compound; space group; functional; remark; magnetic moment [μB per atom]
Sr2HoBiO6; P21/c, No. 14; PBE; 4f moments left out; 0.00
Rh3Tl2S2; R-3m; r2SCAN; -; 0.00
TiVS2; P63/mmc, No. 194; r2SCAN; -; 0.00
CsMnCl3; R-3m, No. 166; r2SCAN+U; -; 0.00
Ti3BeC; Pm-3m, No. 221; r2SCAN; -; 0.00
La2BiO3Br3; Pmmn, No. 59; r2SCAN; -; 0.00
LiCuPt2O6; Cm, No. 8; r2SCAN; -; 0.00
Si8SbAs; R3m, No. 160; r2SCAN+rVV10; -; 0.00
CsZn4As3; P4/mmm; r2SCAN+rVV10; -; 0.00
Co3InSnS2; R-3m; r2SCAN; -; 0.00
half-Heusler ScNiSb; -; PBE; -; 0.00
Cs2RbCdI5; I4/mcm, No. 140; r2SCAN+rVV10; -; 0.00
VO2F; Pmmn, No. 59; r2SCAN+rVV10; -; 0.00
AgHg2GaTe4; P-4m2, No. 115; r2SCAN; -; 0.00
LaBeSi; P-6m2, No. 187; PBE; -; 0.16
NaSc2O2N; P-3m1, No. 164; r2SCAN; -; 0.00
Dy3Mg6Ge5; R-3m; r2SCAN; 4f moments left out; 0.00
Hg3AsSe4I; P63mc, No. 186; HSE06+D3; -; 0.00
NaCoPO4; P21, No. 4; PBE; -; 0.00
Mo2Tc3N3; P-6m2, No. 187; r2SCAN; -; 0.00
OsBe2; Pnma, No. 62; r2SCAN; -; 0.00
CaMoN2; R3m, No. 160; r2SCAN; -; 0.00
KLiS; P-6m2, No. 187; PBE; -; 0.00
PbTaO4; C2, No. 5; r2SCAN+rVV10; -; 0.00